{"formula": "chalcopyrite CdSnP2", "sg": "I-42d", "case": "(100) surface", "xc": "r2SCAN meta-GGA", "surface energy per unit area [J m-2]": 0.72}
{"formula": "lanthanum arsenide (211) surface", "sg": "#221", "xc": "r2SCAN+rVV10", "surface energy per unit area [J m-2]": 0.70}
{"formula": "strontium tungstate (310) surface", "sg": "#141", "xc": "r2SCAN+rVV10", "surface energy per unit area [J m-2]": 0.60}
{"formula": "RbInTe2 (110) surface", "sg": "#140", "xc": "r2SCAN+rVV10", "surface energy per unit area [J m-2]": 0.30}
{"formula": "ZnBe4Se5 (530) surface", "sg": "#36", "xc": "r2SCAN+rVV10", "surface energy per unit area [J m-2]": 0.60}
{"formula": "Ca4ScGaAl2O10 (411) surface", "sg": "#14", "xc": "GGA-PBEsol", "surface energy per unit area [J m-2]": 1.36}
{"formula": "Gd8Si4O19", "sg": "P21", "case": "(10-1) surface", "xc": "r2SCAN meta-GGA", "surface energy per unit area [J m-2]": 1.04}
{"formula": "CuScS2 (01-11) surface", "sg": "#156", "xc": "r2SCAN+rVV10", "remark": "may be polar", "surface energy per unit area [J m-2]": 0.75}
{"formula": "Mg2Ti3O8 (10-12) surface", "sg": "#186", "xc": "r2SCAN meta-GGA", "surface energy per unit area [J m-2]": 1.21}
{"formula": "Au3VTe4 (211) surface", "sg": "#215", "xc": "r2SCAN+rVV10", "remark": "may be polar", "surface energy per unit area [J m-2]": 0.51}
{"formula": "B2AsP (100) surface", "sg": "#115", "xc": "r2SCAN+rVV10", "surface energy per unit area [J m-2]": 2.02}
{"formula": "RbCuThSeS2", "sg": "Cmcm", "case": "(010) surface", "xc": "r2SCAN meta-GGA", "surface energy per unit area [J m-2]": 0.29}